Calculations on gaseous FeCp(OH)⁺ (quartet, cation of: (cyclopentadienyl)(hydroxo)iron) with ωB97X-D3(BJ) (remark: a ground state's spin is unsure) yield a shortest Fe-C distance (center to ligand) of 2.177 Å, a longest Fe-C distance (center to ligand) of 2.291 Å, a Fe-O distance of 1.715 Å and a Cp-Fe-O angle of 169 degrees. Calculations on gaseous FeCpH(CO)⁺ (quartet, rearranged, cation of: carbonyl(cyclopentadienyl)hydridoiron) with ωB97X-D3(BJ) yield a shortest Fe-C distance of 1.922 Å and a shortest Fe-H distance of 2.528 Å.